DFT results

compound, space group, system, functional, remark, result
B/Y co-substituted wurtzite AlN with cation-site fractions of 4.17% B and 4.17% Y, -, "fully relaxed Al44B2Y2N48 supercell, one special quasi-random structure", DFT-LDA, -, "static dielectric constant perpendicular to c at fixed strain 8.72; κ33 (static, fixed strain) 10.11"
bare NiAl(110), -, "Si atom (bonded to 2 H and 2 N, and to 2 Ni of the surface) of intact adsorbed SiH2(NMe2)2, coverage 1.08 per nm²", PBEsol ΔSCF on r2SCAN+rVV10 geometries, not checked against measurements, "core-level Si 2p3/2 binding-energy shift (relative to Si bonded to 2 H and 2 N in gaseous SiH2(NMe2)2, after adding the adsorbate-free surface's work function) -0.53 eV"
Al_Hf–V_O complex at the 180° (010) domain wall in orthorhombic Pca2_1 Hf0.5Zr0.5O2, -, "X2^- mode changes sign across the DW, polar layers unshifted (locally Pbca), [001] layered cation ordering, q = +1, pair at (0, 0, 0) and (-0.25, -0.25, 0.25) in the nonpolar reference cell, O_3c site, 1 pair/53 Å² of DW, DW motion by O shifts across the cation plane", r2SCAN+rVV10, not checked against measurements, intrinsic domain-wall motion barrier (no defect) for the same wall area 0.743 eV
amorphous Al2O3 surface with an OH density of 7.2 nm⁻², -, "reaction acetone → C3H5O* + H* (as an enolate), A = 1.11 nm², P = 10 Pa", transition-state theory on ωB97M-V//r2SCAN+rVV10, "r2SCAN+rVV10 missed its lab check on sticking probabilities; a lower path may exist; includes a surface proton's move; one patch of a glass that a learned potential made; other bonds change too; the product can fall back, so it assumes a further step that takes 1 s; the slab has a lower form; with estimated vibrations", "log10 of the site-normalised net rate (s⁻¹) at 150 °C, parallel reactions not considered -8.3; log10 of the site-normalised net rate (s⁻¹) at 250 °C, parallel reactions not considered -9.7; log10 of the site-normalised net rate (s⁻¹) at 350 °C, parallel reactions not considered -10.6; log10 of the site-normalised net rate (s⁻¹) at 450 °C, parallel reactions not considered -11.2"
an isolated pair of neutral N and Os atoms, -, "lowest electronic state found, head-on collision, by centre-of-mass energy", scalar-relativistic CCSD(T), not checked against measurements, minimum interatomic separation R_min in a collision at 300 eV 0.663 angstrom; minimum interatomic separation R_min in a collision at 1000 eV 0.4635 angstrom; minimum interatomic separation R_min in a collision at 3000 eV 0.3129 angstrom
bare Mo(110), -, "bis(cyclopentadienyl)dihydridomolybdenum adsorbed on a full inhibitor layer of butanethiol (bound by BuSH → C4H9S* + ½ H2; 5.9 per nm²), 1.54 nm² cell", rev-vdW-DF2//r2SCAN+rVV10, not checked against measurements, energy change on adsorption of the intact molecule (negative if bound) -0.35 eV
beta-Si3N4, P63/m, "vacancy on N's site, 6h N site, charge +1, no free-carrier scattering, 1e20 defects/cm³, averaged over directions", r2SCAN + T-matrix and Boltzmann transport, this method missed its lab check on dopants that give free carriers; the defect's scattering is probably a little low; this method makes the pure crystal's conductivity far too high; a lower structure may have been missed; this charge state may not be the stable one, increase in inverse thermal conductivity at 300 K 6.4 m K/kW
ZrBr4 adsorbed on Si-terminated ZrSi2(021) (axes c < a < b), -, -, optB88-vdW//rev-vdW-DF2, the same calculation in rev-vdW-DF2 missed its lab check on binding energies, "ΔG_ads (harmonic approximation, 200 °C, 10 Pa) -0.32 eV; ΔG_ads (harmonic approximation, 300 °C, 10 Pa) -0.04 eV; ΔG_ads (harmonic approximation, 400 °C, 10 Pa) 0.23 eV"
gas-phase ion-pair formation e⁻ + SnMe(OH)3 → SnMe(OH)2⁺ + OH⁻ + e⁻, -, -, r2SCAN-D4//ωB97X-D3(BJ), not checked against measurements, 0 K thermochemical threshold energy 9.42 eV
gas-phase reaction NbF5(OMe2) → NbF5 + Me2O, -, -, ωB97M(2)//PBE0-D3(BJ), not checked against measurements, bond dissociation enthalpy at 298 K 100.0 kJ/mol
gas-phase dissociative electron attachment e⁻ + Si(NH2)(NMe2) → Si(NMe2)⁻ + NH2, -, -, PBE0-D3(BJ)//ωB97X-D3(BJ), not checked against measurements; a ground state's spin is unsure, 0 K thermochemical threshold energy 3.83 eV
B-tantalum(V) oxide, "C2/c, monoclinic", Ca_Ta, DFT (r2SCAN), -, "shortest Ca–O bond length, q = -1 2.13 angstrom; Ca dopant offset from the lattice site at q = -1 0.32 angstrom; shortest Ca–O bond length, q = -2 2.17 angstrom; Ca dopant offset from the lattice site at q = -2 0.11 angstrom; shortest Ca–O bond length, q = -3 2.15 angstrom; Ca dopant offset from the lattice site at q = -3 0.08 angstrom"
the gas-phase dissociation ZrOCl⁻ → ZrCl⁻ + O, -, -, ωB97M-V//ωB97X-D3(BJ), not checked against measurements; spin-contaminated, dissociation energy (T = 0 K) 8.20 eV
AlZr, "Cmcm, orthorhombic", V_Al, DFT (r2SCAN), not checked against measurements; uses lower magnetic states in which it wasn't relaxed, "migration volume along c 1.3 Å³; ν* (Vineyard), ∥ c 11 THz; magnitude of the imaginary frequency at the saddle point along c 4.8 THz"
gas-phase dissociative ionization e⁻ + MoCpF → MoCp + F⁺ + 2 e⁻, -, -, B2GP-PLYP-D3(BJ)//ωB97X-D3(BJ), not checked against measurements, 0 K thermochemical threshold energy 24.00 eV
"amorphous multicomponent oxide with In, Ga and Zn cations in a mole ratio of 2:1:1", -, "O atom (neighbours Zn at 2.05 Å (which has 4 O), In at 2.15 Å (6 O), In at 2.17 Å (6 O), In at 2.20 Å (3 O); 3.39 Å from the defect) at an O vacancy (charge 0; the missing O was bonded to 1 In and 2 Ga; nearest metals In at 1.5 Å, Ga at 1.7 Å, Ga at 2.8 Å, Zn at 3.2 Å and Zn at 3.3 Å)", DFT (r2SCAN), such values missed their lab check; a learned potential made the glass, C_Q (e²qQ/h) of ¹⁷O 2.70 MHz; electric field gradient asymmetry parameter 0.69
gaseous WH(NH2)(CO)5, -, -, ωB97X-D3(BJ), -, μ 1.06 D
erbium-doped wurtzite GaN (25% of cation sites), -, "fully relaxed Ga36Er12N48 supercell, one special quasi-random structure", r2SCAN+rVV10, not checked against measurements, "static dielectric constant perpendicular to c at fixed strain 10.69; κ33 (static, fixed strain) 12.97"
gas-phase dissociation Ir(C5Me5)(C2H4)⁻ → Ir(C5Me5)⁻ + C2H4, -, -, ωB97M-V//ωB97X-D3(BJ), not checked against measurements, dissociation energy (T = 0 K) 2.72 eV
the gas-phase reaction AlH2(NEt2) → AlH3 + EtN=CHMe, -, -, transition-state theory on r2SCAN-D4//PBE0-D3(BJ), not checked against measurements; the saddle lies below the separated products, log10 of the high-pressure-limit rate constant in s⁻¹ at 200 °C -0.3; log10 of the high-pressure-limit rate constant in s⁻¹ at 300 °C 2.3; log10 of the high-pressure-limit rate constant in s⁻¹ at 400 °C 4.0
one Ru atom on free-standing monolayer 1H-MoS2 with one Mo vacancy, -, -, RPBE on r2SCAN+rVV10 geometries, not checked against measurements; leaving the opening costs more, trans-sheet penetration energy barrier measured from the deepest adsorption or binding site 4.97 eV
M-phase (P21/c) HfO2 (110) film with 8 layers of metal ions and vacuum on both sides, -, "exchange of one O for 2 F on both faces, 1 per face per 38 Å² cell", LDA on r2SCAN+rVV10 geometries, not checked against measurements, "surface energy γ (mean of both faces, relative to the crystal and free HF and H2O at 0 K) 0.52 J/m2; E_form referenced to monoclinic P21/c bulk and free molecular HF and H2O at 0 K 154.2 meV per cation; E_sub per substitution of 2 F for one O on the pristine slab, using HF and producing H2O (negative when energetically favoured) -2.830 eV; abs. face-to-face vacuum-level offset 0.00 eV"
diamond cubic elemental silicon, -, "H_i, q = 0, S = 1/2, approximately D3d symmetry", DD-PBE0 on HSE06 geometries, this charge is never the stable one; probably depends on the cell's size, N↑ − N↓ summed over all H atoms 0.06 electrons; N↑ − N↓ summed over all Si atoms 0.94 electrons
"aqueous conversion of [Ca(NH2OH)(H2O)7]²⁺ (square antiprismatic, singlet, ligand bound by 1 O on N, protonated at amine N) to [Ca(NH2OH)(H2O)8]²⁺ (tricapped trigonal prismatic, singlet, ligand bound by 1 amine N, protonated at O on N)", -, "balanced by liquid water; ligand, in any protonation state: hydroxylamine", LC-ωPBE-D3(BJ)/SMD//B3LYP-D4 with no outer waters, not checked against measurements, Gibbs energy change under standard-state conditions at 25 °C 19.2 kJ/mol
"fluorine interstitial defect in a-In-Ga-O, In/Ga = 1/1", -, "site occupied as fluoride at defect charge -1, F bound 1.82 Å from Ga and 2.42 Å from In, electron chemical potential at the CBM, ½F2 reference state", DD-PBE0, a learned potential made the glass; not checked against measurements; one site in one model; includes a lasting rearrangement of the glass, formation energy in charge state -1 -3.47 eV
bare Si0.5Ge0.5(100) in the p(2×2) buckled-dimer reconstruction, -, "AsH3 adsorbed, in-plane cell area 1.22 nm²", r2SCAN+rVV10, one random arrangement of the alloy, "shortest adsorbate–surface As–Si distance (As of the adsorbate, Si of the surface) 2.42 angstrom"
dissociation of AsO2I into AsOI and O in the gas phase, -, -, r2SCAN-D4//ωB97X-D3(BJ), not checked against measurements, BDE(0 K) 3.12 eV
"N-doped SiGe (F-43m, 3.7×10²⁰ cm⁻³, 1.56% of Ge sites substituted)", -, "non-SOC calculation, atomically ordered alloy, regular array of charge-neutral dopants, local symmetry 3m, undoped lattice constants from r2SCAN", DFT (r2SCAN), not checked against measurements; the conduction band edge is ill-defined, ΔE on doping of the lowest split CBM level (minority spin) -0.162 eV; share of the minority-spin CBM spectral weight carried by the lowest split level 33 %; doping-induced shift of the second-lowest level of the split conduction band edge (minority spin) 0.066 eV; CBM spectral weight in the second lowest of its split levels (minority spin) 43 %; shift on doping of the third-lowest level into which the conduction band edge splits (minority spin) 0.144 eV; spectral weight of the third-lowest level into which the conduction band edge splits (minority spin) 21 %
Cu(100) + 1.0 I/nm² (adsorbed on the bare surface), -, "removal of one surface atom as Cu(g), 1.01 nm² slab cell", RPBE//r2SCAN+rVV10, not checked against measurements; an upper bound, "ΔE_removal at the most favorable site found, with any ligands drawn from the surface 3.35 eV"
P-for-Si substitution at the Σ5 (310)[001] STGB of fluorite CoSi2, -, 1 solute atom per 0.89 nm², DFT (PBEsol), not checked against measurements; the fracture surfaces are metastable, "free-surface minus interface segregation energy per solute atom (Rice-Wang, negative = embrittling), with the most stable site on either fracture surface -0.50 eV"
single gas-phase pair of neutral Be and C atoms, -, "lowest state identified, atoms colliding head-on, vs. initial relative kinetic energy", scalar-relativistic Hartree-Fock, not checked against measurements, minimum interatomic separation R_min in a collision at 1 eV 1.217 angstrom; minimum interatomic separation R_min in a collision at 3 eV 1.144 angstrom; minimum interatomic separation R_min in a collision at 10 eV 0.989 angstrom; minimum interatomic separation R_min in a collision at 30 eV 0.728 angstrom; minimum interatomic separation R_min in a collision at 100 eV 0.4592 angstrom; minimum interatomic separation R_min in a collision at 300 eV 0.2942 angstrom
amorphous SiO2 surface with an OH density of 4.1 nm⁻², -, "reaction O-H* + HfCp2Me2 → O-Hf(C5H5)2Me* + CH4 (HfCp2Me2 = bis(cyclopentadienyl)dimethylhafnium) at a full inhibitor layer of trimethoxy(propyl)silane (bound by Si(nPr)(OMe)3 + H* → SiC5H13O2* + CH4O; 2.8 per nm²), A = 1.45 nm², P = 10 Pa", transition-state theory on optB88-vdW//r2SCAN+rVV10, "not checked against measurements; from a constrained structure, not a true saddle; one patch of a glass that a learned potential made; the slab has a lower form; with estimated vibrations", "log10 of the first-order rate constant for reaction of the adsorbed species, in s⁻¹, at 250 °C -33.1"